Calculated properties

DFT-PBEsol gives Ag2 Mg1 Si2 Y1 in P3̄m1, No. 164 a computed bandgap energy of 0.0 eV.

DFT-HSE06 gives La1 Pt1 Sb1 in P6₃mc, No. 186 a computed bandgap energy of 0.0 eV.

DFT-r2SCAN gives Au1 La1 Mg1 Zn1 in Imm2, No. 44 a computed bandgap energy of 0.0 eV.

DFT-HSE06 predicts that Li5 Ni1 in P6̄2m, No. 189 (fixed Li₅Pd cell) has a computed bandgap energy of 0.0 eV.

DFT (LDA) gives Ge2 O6 Sn1 in Ima2, No. 46 a computed bandgap energy of 2.2 eV.

rSCAN gives Ga1 Ir2 Sc1 in Fm3̄m, No. 225 a computed bandgap energy of 0.0 eV.

DFT-HSE06 gives Ge5Si in P3m1 (+1.6% uniaxial strain along [0001]) a computed bandgap energy of 0.9 eV.

DFT-HSE06 predicts that Al1 Ga1 N2 in Pmn2₁, No. 31 has a computed bandgap energy of 4.3 eV.